Computed values

SiH₂I₂ adsorbed on the Si-terminated NiSi₂(111) surface by rev-vdW-DF2 (remark: this method missed its lab check) → ΔE_ads (negative for stable adsorption) -0.54 eV, formation energy w.r.t. HI(g) + SiH₄(g) + H₂(g) -1.88 eV
gaseous InMe3(PMe3)⁺, doublet, cation of: trimethyl(trimethylphosphine)indium by ωB97X-D3(BJ) → highest Hirshfeld spin density on any one methyl ligand 0.81, Hirshfeld spin population of coordinated trimethylphosphine 0.01
gas-phase dissociative ionization e⁻ + EtNH2 → C2H5⁺ + NH2 + 2 e⁻, parent molecule: ethylamine by B2GP-PLYP-D3(BJ)//ωB97X-D3(BJ) (remark: this method's mean absolute error is over its lab check's limit) → Eth (thermochemical, 0 K) 11.57 eV
the reaction cyclo[CH(SiCl)CHCHCHCH]* → (Cp)* + SiCl* on Si-terminated C54-TiSi2(111) by rev-vdW-DF2 (remark: this method missed its lab check) → Ea from the adsorbed reactant 0.78 eV
cyclo[C(C(CH₂)₂)CCHC(CH₃)CHCH]* + O* → cyclo[C(C(CH)(CH₂))CCHC(CH₃)CHCH]* + OH* on Ru(10-15) by harmonic transition-state theory on rev-vdW-DF2 (remark: this method missed its lab check on barriers) → log10 of the site-normalized forward rate constant in s⁻¹ at unit coverages, 200 °C -0.1, log10 of the site-normalized forward rate constant in s⁻¹ at unit coverages, 300 °C 2.2, log10 of the site-normalized forward rate constant in s⁻¹ at unit coverages, 400 °C 3.9, 300 °C reverse rate constant per site at unit coverages, log10(k/s⁻¹) 2.0
CCN(ads) → C2(ads) + N(ads) on RhAl(110) with mixed Al/Rh termination by optB88-vdW//rev-vdW-DF2 (remark: the same calculation in rev-vdW-DF2 missed its lab check) → Ea from the adsorbed reactant 1.99 eV
α-cristobalite SiO₂(101) with single silanols (one OH per surface Si) at 4.9 per nm², reaction O-Sn(NMe2)3* + H2O + H2O → O-Sn(NMe2)2(OH)* + HNMe2 + H2O (co-reactant's ligand exchange; following O-H* + Sn(NMe2)4 → O-Sn(NMe2)3* + HNMe2; the grafted Sn is bonded to one O of the surface), 1.63 nm² surface cell by ωB97M-V//r2SCAN+rVV10 with a CCSD(T) cluster correction (remark: not checked against measurements) → coadsorption energy of the two molecules prior to reaction (negative when bound) -1.14 eV, reaction energy ΔE, separated reactants → separated products -0.13 eV, reaction energy from separated reactants to adsorbed products, before desorption -1.52 eV, total desorption energy for the two gaseous byproducts 1.39 eV
the reaction CHCCHC* → 2 CHC* on Ir(211) by optB88-vdW//rev-vdW-DF2 (remark: not checked against measurements) → reaction energy for separately adsorbed reactants and products -0.88 eV
SiH2(NEt2)2 adsorbed on bare W(110), molecularly adsorbed at 0.67 per nm² by rev-vdW-DF2 (remark: at best metastable, as a reacted form is lower in r2SCAN+rVV10) → min. d(Si–W), adsorbate Si to surface W 2.54 Å
Si(111) with one H on each top Si atom, etch step (*Si)2Si(OH)2 + HF(g) → (*Si)SiF(OH)2 + *SiH (HF breaking the Si-Si back bond; once the site has reacted with 1 H2O), 1.15 nm² surface cell by HSE06-D3(BJ)//r2SCAN+rVV10 (remark: not checked against measurements) → reactant adsorption energy before reaction (negative means binding) -0.50 eV, reaction energy relative to the separated reactants -0.99 eV
perovskite-phase NdLuO₃, Pnma structure fully optimized at 0 GPa, pseudocubic axes chosen so that a ≤ b ≤ c by r2SCAN+rVV10 (remark: this method missed its lab check) → frequency of the soft mode polarized along a 137 cm-1, soft-mode frequency along the b axis 137 cm-1, soft-mode frequency along the c axis 91 cm-1, soft-mode fraction of the ionic dielectric tensor component ε_ion,aa 0.17, proportion of the ionic dielectric response along b arising from the soft phonon 0.17, fractional soft-mode contribution to ε_ion along c 0.36
amorphous InGaZnO_x (In/Ga/Zn molar ratio 4/1/1), O atom (bonded to 2 In and 2 Zn; 2.76 Å from the defect) at interstitial H (charge -1; as a hydroxyl; nearest metals In at 2.5 Å, Zn at 2.6 Å, In at 2.7 Å, In at 2.7 Å and In at 3.0 Å) by DFT-r2SCAN (remark: not checked against measurements; a learned potential made the glass; it may ionize in a larger cell; metals trap two of the electrons, and in HSE06 such forms are almost never as stable as charge +1; without the cell's charged background, about 0.2 eV higher per unit of positive charge; with the core hole its sign may differ) → initial-state O 1s binding energy relative to the average for oxygen in the defect-free film -0.55 eV, initial-state O 1s core-level shift (CLS) from the same atom's binding energy in the pristine structure -0.27 eV
amorphous Ga-Zn mixed oxide with a molar Ga-to-Zn ratio of 1:2, Ga atom (neighbours O at 1.86, 1.89, 2.01 and 2.07 Å; nearest metal Zn at 2.84 Å; 1.97 Å from the defect) with the most spin in its sphere at an O vacancy (charge +1; the missing O was bonded to 1 Ga and 3 Zn; nearest metals Ga at 2.0 Å, Zn at 2.1 Å, Zn at 2.3 Å, Zn at 2.4 Å and Zn at 3.5 Å) by HSE06 on r2SCAN geometries (remark: not checked against measurements; a learned potential made the glass; this method's Ga and In couplings were 30 to 70% too small in two measured radicals; the isotropic part lacks core polarization; this form is never the stable one in HSE06) → a_iso for ⁶⁹Ga 1554 MHz, ⁶⁹Ga hyperfine tensor principal component with the smallest absolute value 1508 MHz, gallium-69 principal hyperfine parameter A of intermediate magnitude 1510 MHz, ⁶⁹Ga hyperfine principal value (largest in magnitude) 1644 MHz
amorphous InGaZnO₄ with a low mass density of 5.24 g cm⁻³, O atom (bonded to 2 In and 1 Zn; to 3 In and 1 Zn without the defect; 2.35 Å from the defect) at an O vacancy (charge +2; the missing O was bonded to 2 In and 2 Zn; nearest metals In at 2.0 Å, Zn at 2.2 Å, Zn at 2.3 Å, Ga at 3.4 Å and Ga at 3.8 Å) by LAK on r2SCAN geometries (remark: such values missed their lab check; a learned potential made the glass; includes a lasting rearrangement of the glass) → nuclear quadrupole coupling constant C_Q of ¹⁷O 3.38 MHz
gaseous CF3OCF=CF2, name: perfluoro(methyl vinyl ether) by binary-encounter-Bethe (BEB) theory on Hartree-Fock orbitals with an ωB97M-V threshold (remark: not checked against measurements) → 100 eV total electron ionisation (EI) cross-section 10.5 Å², 200 eV total electron ionisation (EI) cross-section 9.97 Å², 500 eV total electron ionisation (EI) cross-section 6.74 Å², 1000 eV total electron ionisation (EI) cross-section 4.33 Å²
gas-phase dissociation HfCpBr3 → HfCpBr2 + Br by PBE0-D3(BJ)//ωB97X-D3(BJ) (remark: not checked against measurements) → BDE at 0 K 4.32 eV